[DFT-HSE06] Ac2GaVO6 (space group I4/m): calculated electronic band gap = 2.90 eV
[DFT-r2SCAN] CaLa3Al6Th2O18 (space group C2): formation enthalpy = -3.54 eV atom⁻¹
[DFT-r2SCAN] MgFeIr2 (space group Fm-3m): volume magnetization μ_0M = 0.87 T
[DFT-r2SCAN] In3AlP4 (space group P-43m): volume per atom = 24.3 Å^3/atom
[DFT-r2SCAN] SrTeO₃ (strontium tellurite) (space group P2₁/c): net magnetization = 0.00 Bohr magnetons per atom
[DFT-r2SCAN] ZnPdO₃ (space group R3̄): compression modulus = 184 GPa
[r2SCAN+rVV10] CsAc₃Sb₂Te₂ (space group R3̄m): compression modulus = 36 GPa
[DFT-r2SCAN] NaHf₄B₆Bi₂ (space group P3̄m1): formation enthalpy = -0.73 eV atom⁻¹
[derived from HSE06, and from the study of self-trapping (r2SCAN, with the carrier's self-interaction removed), with any spin-orbit correction] Rb₅Ti₄O₆F₉ (space group P6₃/mmc): calculated bandgap with any SOC correction, minus the depth of the electron polaron level = 2.84 eV
[DFT-r2SCAN] Hf₂TiOs₂Au₂ (space group I4/mmm): volume per atom = 17.1 Å^3/atom
[DFT-r2SCAN] Ir₁₂Zn₁₂B (space group Cm): mass density = 15.04 g/cm^3, decomposition energy (negative if stable) = 68 meV atom⁻¹, cohesive energy of the solid = 4.54 eV atom⁻¹, total density of states (TDOS) at E_F = 0.37 per eV per atom
[r2SCAN+U] CaTiO₃ (calcium titanium trioxide) (space group R3̄): net magnetization = 0.00 Bohr magnetons per atom